First-principles data

Within r2SCAN+U, SrNi2(AsO4)2 (R-3) is found to have a shear modulus G of 46 GPa and an elastic modulus of 113 GPa.

Sb4S3 (R-3m) was studied in r2SCAN+rVV10, where its shear modulus G equals 20 GPa and its elastic modulus equals 51 GPa.

Within r2SCAN, MnPdTe4 (#12) is found to have a shear modulus G of 16 GPa and an elastic modulus of 42 GPa.

IrSr2Zn (#38) was studied in r2SCAN+rVV10, where its shear modulus G equals 22 GPa and its elastic modulus equals 57 GPa.

Hf2Si2Ta (#127) was studied in r2SCAN, where its shear modulus G equals 122 GPa and its elastic modulus equals 298 GPa.

CaGa4Ni (#63) was studied in LDA, where its shear modulus G equals 49 GPa and its elastic modulus equals 122 GPa.

Se8TaZr3 (#166) was studied in r2SCAN, where its shear modulus G equals 16 GPa and its elastic modulus equals 39 GPa.

Ag7S3Se (#8) was studied in r2SCAN, where its shear modulus G equals 9 GPa and its elastic modulus equals 25 GPa.

Sm2Pd2In (P4/mbm) was studied in r2SCAN, where its shear modulus G equals 32 GPa and its elastic modulus equals 86 GPa.

Within r2SCAN+rVV10, ordered In0.75Al0.25P (#121) is found to have a shear modulus G of 38 GPa and an elastic modulus of 97 GPa.

Cu2In2S5Zn (#8) was studied in r2SCAN, where its shear modulus G equals 28 GPa and its elastic modulus equals 76 GPa.

Within r2SCAN+rVV10, Ag2HgSnSeS3 (P1) is found to have a shear modulus G of 12 GPa and an elastic modulus of 32 GPa.

MgOsO4 (Cmmm) was studied in r2SCAN, where its shear modulus G equals 86 GPa and its elastic modulus equals 221 GPa.

Within r2SCAN, Au3Nb (#123) is found to have a shear modulus G of 40 GPa and an elastic modulus of 112 GPa.

Pt3Ru2 (#139) was studied in r2SCAN, where its shear modulus G equals 124 GPa and its elastic modulus equals 326 GPa.

Ru2WZn (#225) was studied in r2SCAN, where its shear modulus G equals 128 GPa and its elastic modulus equals 334 GPa.

Within r2SCAN+U, CuTi2O5 (C2/c) is found to have a shear modulus G of 68 GPa and an elastic modulus of 180 GPa.

gurimite (Ba3O8V2) was studied in r2SCAN+rVV10, where its shear modulus G equals 38 GPa and its elastic modulus equals 99 GPa.

Ni4P2Y (#136) was studied in r2SCAN, where its shear modulus G equals 85 GPa and its elastic modulus equals 220 GPa.

Within r2SCAN, Ca3Ge4Pd4 (#71) is found to have a shear modulus G of 31 GPa and an elastic modulus of 82 GPa.

Within r2SCAN+rVV10, H3RuSc (#221) is found to have a shear modulus G of 39.1 GPa and an elastic modulus of 108 GPa.

Within r2SCAN+rVV10, Sn2GeO6 (P42/mnm) is found to have a shear modulus G of 111 GPa and an elastic modulus of 285 GPa.

Within r2SCAN, GeO8Zr3 (#121) is found to have a shear modulus G of 64.9 GPa and an elastic modulus of 177 GPa.

Within r2SCAN+U, CuMnNiO4 (#95) is found to have a shear modulus G of 66 GPa and an elastic modulus of 176 GPa.